At the DFT-r2SCAN level, Bi2Sc2Hf2N3 in P-3m1, trigonal shows a volume of 17 Å³/atom.
According to DFT-r2SCAN, LiGd2SiB3O10 in P-1 has a volume of 10 Å³/atom.
At the DFT-r2SCAN level, Li2SiB12C in Ima2, orthorhombic shows a volume of 8 Å³/atom.
According to DFT-r2SCAN, pyrochlore Y2Zr2O7 has a volume of 13 Å³/atom.
At the r²SCAN+U level, Ba2FeTaO6 in Fm-3m, cubic shows a volume of 13 Å³/atom.
At the HSE06+D3 level, Cs3Mg2ZnSb3 in Pmmn, orthorhombic shows a volume of 33 Å³/atom.
According to r²SCAN+U+rVV10, Mn2ZrF8·6H2O in C2/c, monoclinic has a volume of 9 Å³/atom.
At the DFT-r2SCAN level, MgB16N16 in P2/m, monoclinic shows a volume of 10 Å³/atom.